First-principles data

DFT (r2SCAN) run on Hf3Zr4N7 in R3, neutral Zr vacancy (site 2 of 2), 28-atom cell finished: mean outward relaxation of the nearest neighbours around the defect = 0.077 Å, max. displacement of host atoms = 0.115 Å
rVV10 run on ZrTiSe4 in P2/m, Ag substituting for Zr, 1 in 4 finished: electronic density of states near the Fermi level (within about 0.4 eV) = 0.365 states/eV per atom